First-principles data

r2SCAN+SOC run on Nb₃SiN (Cmcm, no. 63), neutral interstitial B atom, 30-atom cell, chemical potentials of the pure elements (remark: doubtful: it includes the strain energy of another functional's geometry) finished: formation energy E_f = 2.03 eV
SevenNet-l3i5 (machine-learned potential) run on BSiPN4 (R3), neutral P vacancy, 49-atom cell, from the pure elements finished: formation energy E_f = 6.90 eV
r2SCAN run on LiFeO₃ (P1, no. 1), neutral Li-site vacancy (site 2 of 2), 30-atom cell, chemical potentials of the pure elements (remark: not the ground state) finished: formation energy E_f = 4.85 eV
r2SCAN run on Ti₃Hf₂C₂N₃ (R3̄m, no. 166), neutral interstitial H atom, 40-atom cell, chemical potentials of the pure elements finished: formation energy E_f = 1.64 eV
LDA run on MnSn₄Te₅ (I4, no. 79), neutral interstitial Cu atom, 30-atom cell, chemical potentials of the pure elements (remark: not the ground state; doubtful: it includes the strain energy of another functional's geometry) finished: formation energy E_f = 1.14 eV
r2SCAN+D3(BJ) run on Zr₈In₂C₃N₃ (P3̄m1, no. 164), neutral In-site vacancy, 48-atom cell, chemical potentials of the pure elements finished: formation energy E_f = 3.25 eV
PBEsol run on Sc3Al3N2O6 (C2/m), neutral N vacancy, 28-atom cell, from the pure elements finished: formation energy E_f = 4.38 eV
r2SCAN+D4+SOC run on SbTeBr (C2/m), neutral Br vacancy, 36-atom cell, from the pure elements (remark: doubtful: it includes the strain energy of another functional's geometry) finished: formation energy E_f = 2.10 eV
r2SCAN run on ZrFe₄Al₈ (I4/mmm, no. 139), neutral Al-site vacancy (14-fold site), 26-atom cell, chemical potentials of the pure elements (remark: doubtful) finished: formation energy E_f = 2.41 eV
PBEsol run on Yb₅Au₃ (I4/mcm, no. 140), neutral interstitial Au, 32-atom cell, Yb-rich growth conditions finished: formation energy E_f = 1.73 eV
SevenNet-l3i5 (machine-learned potential) run on CaPdAlSi₂ (I4̄m2, no. 119), neutral Pd-site vacancy, 45-atom cell, chemical potentials of the pure elements finished: formation energy E_f = 1.91 eV
PET-OMAD-S (machine-learned potential) run on TiTa₂Nb₃Ru₆ (I4mm, no. 107), neutral Ta-site vacancy (next to 1 Nb, 8 Ru, 4 Ta and 1 Ti), 24-atom cell, chemical potentials of the pure elements finished: formation energy E_f = 1.81 eV
HSE06 run on ordered PbS₀.₇₅Se₀.₂₅ (Fmm2, no. 42), neutral S-on-Pb antisite defect (next to 5 S and 1 Se), 32-atom cell, chemical potentials of the pure elements (remark: doubtful: it includes the strain energy of another functional's geometry) finished: formation energy E_f = 3.35 eV
HSE06 run on LiTl₂SbCl₆ (C2/m, no. 12), neutral Tl-site vacancy, 30-atom cell, chemical potentials of the pure elements finished: formation energy E_f = 2.27 eV
LDA run on TiNi₂Te₃ (P2₁/m, no. 11), neutral Ti-on-Te antisite defect (next to 2 Ni and 2 Ti), 24-atom cell, chemical potentials of the pure elements (remark: doubtful: it includes the strain energy of another functional's geometry) finished: formation energy E_f = 2.79 eV
r2SCAN run on ordered In₀.₅Ga₀.₅As (Pmm2, no. 25), neutral As-on-Ga antisite defect (site 1 of 2), 24-atom cell, chemical potentials of the pure elements finished: formation energy E_f = 2.22 eV